DFT results

At the rev-vdW-DF2//r2SCAN+rVV10 level, hexafluorobutadiene adsorbed on bare α-Al2O3(0001) (molecularly adsorbed at 0.73 per nm²) (remark: not checked against measurements) shows an adsorption energy E_ads (negative = exothermic) of -1.07 eV.